Computed values

monoclinic Ag<sub>2</sub>LuGaSe<sub>2</sub>Te<sub>2</sub> (C2) was studied in PET-MAD-S 1.6 (machine-learned potential), where its shear modulus (Hill average) equals 9.87 GPa, its Young's modulus (Hill average) equals 27.59 GPa, its Poisson's ratio (Hill average) equals 0.397, its longitudinal speed of sound in a polycrystal equals 3.083 km/s, its transverse speed of sound in a polycrystal equals 1.273 km/s and its elastic Debye temperature equals 138.4 K.

YInN2 (Pmn21) was studied in GGA-PBEsol, where its shear modulus (Hill average) equals 34.88 GPa, its Young's modulus (Hill average) equals 95.69 GPa, its Poisson's ratio (Hill average) equals 0.371, its longitudinal speed of sound in a polycrystal equals 5.420 km/s and its transverse speed of sound in a polycrystal equals 2.451 km/s.